DFT results

We ran ωB97M-V//ωB97X-D3(BJ) on the gas-phase ion-pair formation e⁻ + tBuSH → (CH3)2CSH⁺ + CH3⁻ + e⁻ (parent molecule: tert-butanethiol) (remark: not checked against measurements) and found that its thermochemical threshold E_th(0 K) is 9.83 eV.
We ran B2GP-PLYP-D3(BJ)//ωB97X-D3(BJ) on gaseous MoBr(CO)3⁺ (triplet, cation of: bromotricarbonylmolybdenum) (remark: the singlet is spin-contaminated, so the true gap is probably about twice this) and found that its singlet–triplet electronic energy gap (E_S − E_T) is 0.20 eV.
When the gas-phase dissociation C5F12 → n-C4F9 + CF3 (parent molecule: perfluoropentane) is calculated with ωB97M-V//ωB97X-D3(BJ) (remark: not checked against measurements), the bond cleavage energy at 0 K is 3.94 eV.
When interstitial Cl in amorphous In-Ga oxide (In:Ga = 1:1) (at a site where it rests at charge -1 as a chloride ion, with Cl bonded to In at 2.59 Å, In at 2.60 Å, In at 2.78 Å, Fermi level at the conduction band minimum, against ½Cl2) is calculated with DD-PBE0 (remark: a learned potential made the glass; not checked against measurements; one site in one model), the formation energy at charge -1 is -1.03 eV.
When an H atom (neighbours In at 1.84 Å (which has 5 O), In at 1.96 Å (4 O); nearest O at 2.79 and 2.80 Å) at an O vacancy holding one H (charge 0; as H on metal; the missing O was bonded to 3 In; nearest metals In at 2.0 Å, In at 2.1 Å, In at 2.1 Å, Ga at 3.5 Å and In at 3.8 Å) in non-crystalline In–Ga–Zn oxide with [In]:[Ga]:[Zn] = 3:1:1 is calculated with LAK on r2SCAN geometries (remark: not checked against measurements; a learned potential made the glass; it may ionize in a larger cell; this form is never the stable one in HSE06), the isotropic hyperfine constant A_iso of ¹H is 103 MHz, the smallest-magnitude principal value of the ¹H hyperfine tensor is 100 MHz, the ¹H HFCC (intermediate-magnitude principal component) is 102 MHz and the A_max(¹H) (hyperfine principal value of largest magnitude) is 108 MHz.
We ran r2SCAN on HSE06 geometries on La on Hf's site in HfZrO4 [Pc] (polar orthorhombic phase, Hf and Zr in alternate (001) planes, charge 0, spin 1/2, about C1 symmetry, nucleus: Zr with 7 O at 2.03 to 2.27 Å, 2.27 Å from the atom with the most spin) (remark: a lower, rearranged state exists; the defect's images may have set the spin's place) and found that its quadrupole interaction constant eQV_zz/h for zirconium-91 is -31.7 MHz and its ∫(ρ↑ − ρ↓) dV over the atom's Voronoi cell is -0.005 electrons.
When gaseous [V(NMe2)4]2 is calculated with ωB97M-V//PBE0-D3(BJ) (remark: a ground state's spin is unsure), the E_BS − E_T (broken-symmetry singlet vs triplet) is 0.0 kJ/mol.
When CH3O-covered Al-terminated θ-CuAl2(001) (surface cell area 1.46 nm²) is calculated with rev-vdW-DF2 (remark: not checked against measurements; the surface itself rearranges; at best metastable in rev-vdW-DF2), the ΔE_f per adsorbate at θ = 8.9 nm⁻² (ref. CH4(g), H2O(g), H2(g)) is -0.28 eV.
When gaseous Ta(NMe2)2 (name: bis(dimethylamido)tantalum) is calculated with r2SCAN-D4//ωB97X-D3(BJ) (remark: not checked against measurements), the vertical ionization energy is 5.47 eV, the adiabatic electron affinity (EA_a) is 0.16 eV and the anion vertical electron detachment energy (VEDE) is 0.22 eV.
We ran HSE06 ΔSCF on r2SCAN+rVV10 geometries on a surface F atom (bonded to Si; 0.2 Å below the surface's top heavy atom; one of 6 alike) of amorphous SiO2 with 4.1 F per nm² (remark: its lab check passed, but had no case like this; one small patch, and a learned potential made the glass; the surface is metastable, as it has a lower form) and found that its fluorine 1s ionisation energy referred to the vacuum level and calibrated against one measured line is 693.18 eV.
When a Ga atom (neighbours O at 1.81, 1.83 and 1.85 Å; H at 1.64 Å; nearest metal Zn at 2.74 Å; 1.64 Å from the defect) at an O vacancy holding one H (charge -1; as H on metal; the missing O was bonded to 2 Ga and 1 Zn; nearest metals Ga at 1.8 Å, Ga at 1.9 Å, Zn at 2.4 Å, Zn at 3.1 Å and Zn at 3.3 Å) in amorphous InGaZnO4 with a low mass density of 5.24 g cm⁻³ is calculated with HSE06 on r2SCAN geometries (remark: such values missed their lab check; a learned potential made the glass; metals trap two of the electrons, and in HSE06 such forms are almost never as stable as charge +1), the C_Q (e²qQ/h) of ⁷¹Ga is -9.6 MHz and the quadrupolar asymmetry parameter η_Q is 0.36.
When the aqueous oxidation of the Si-Si bond of Si(OH)-Si across the dimer of a nine-atom cage cut from Si(100) and capped with H (a cluster model of silicon) by peracetic acid (stepwise oxidative pathway, 1 M etchant, 3 added explicit waters) is calculated with ωB97M-V/SMD//B3LYP-D4 (remark: this method missed its lab check; in ωB97M-V/SMD it lies below a neighboring minimum, so is no barrier from that side), the Gibbs free energy difference ΔG at 25 °C of transition state 1 (Si-O formation accompanied by H transfer) with respect to the sum of the isolated reactants is 71.6 kJ/mol.
We ran optB88-vdW//PBE0-D3(BJ) on the gas-phase reaction WOF → WF + O (remark: not checked against measurements) and found that its Δ_rH(298 K) is 791.7 kJ/mol.
We ran ωB97M-V//ωB97X-D3(BJ) on the gas-phase dissociation ZnMe(NCO) → ZnMe + NCO (remark: not checked against measurements) and found that its bond cleavage energy at 0 K is 4.60 eV.
We ran rev-vdW-DF2 on the band of the O-H stretch of weakly hydrogen-bonded OH bonded to Ga (5 modes per cell) on GaN(0001), with OH on three in four of the top Ga atoms and H2O on the rest (1.0 nm² cell) (remark: the slab has an unscreened polarization field) and found that its intensity-weighted harmonic frequency ΣI_iω_i/ΣI_i is 3524 cm⁻¹.
We ran r2SCAN+rVV10 on the ligand transfer F* + SiCl3(CH3) → Cl* + SiFCl2(CH3), which hands Cl to a top Al atom (originally bonded to 6 F) on sixfold-coordinated site on the α-AlF3 (01-12) surface (1.92 nm² surface cell) and found that its ZPVE correction to the adsorption energy before reaction is 0.03 eV and its zero-point energy correction to the reaction energy, from separated reactants to separated products is 0.00 eV.